Simulation summary

At the r2SCAN meta-GGA level, the Zr_Hf-V_O complex in baddeleyite-type HfO₂ (O site type: 3 × Hf at mean 2.08 Å, spin polarization 0 μB at q = +2 and 1 μB at q = +1) (remark: such values missed their lab check) shows a Franck–Condon energy E_FC in final charge state +2, from the ground-state geometry of initial charge state +1 of 1.15 eV, a Huang–Rhys factor S for relaxation in charge state +2 from the geometry of charge state +1 of 36, an effective mode energy in charge state +2, one-dimensional +2/+1 configuration coordinate of 27 meV, a Franck–Condon energy E_FC in final charge state +1, from the ground-state geometry of initial charge state +2 of 1.12 eV, a Huang–Rhys factor S for relaxation in charge state +1 from the geometry of charge state +2 of 34 and an effective mode energy in charge state +1, one-dimensional +2/+1 configuration coordinate of 27 meV.
According to HISS, the Ge_Si-V_N complex in β-Si₃N₄ in No. 176 (N site type: 3 × Si at mean 1.74 Å, spin polarization 0 μB at q = +1 and 1 μB at q = 0, metastable minimum used for q = 0) (remark: such values missed their lab check) has a Franck–Condon energy E_FC in final charge state +1, from the ground-state geometry of initial charge state 0 of 0.90 eV, a Huang–Rhys factor S for relaxation in charge state +1 from the geometry of charge state 0 of 20, an effective mode energy in charge state +1, one-dimensional +1/0 configuration coordinate of 38 meV, a Franck–Condon energy E_FC in final charge state 0, from the ground-state geometry of initial charge state +1 of 0.90 eV, a Huang–Rhys factor S for relaxation in charge state 0 from the geometry of charge state +1 of 20 and an effective mode energy in charge state 0, one-dimensional +1/0 configuration coordinate of 38 meV.
At the HISS level, As on Si's site next to C on Si's site in diamond cubic Si in Fd-3m (net spin 0 μB at charge +1 and 1 μB at charge 0) (remark: the pair isn't bound at some charges; from an extrapolated curve; such values missed their lab check) shows a Franck–Condon energy E_FC in final charge state 0, from the ground-state geometry of initial charge state +1 of 0.68 eV and a Huang–Rhys factor S for relaxation in charge state 0 from the geometry of charge state +1 of 30.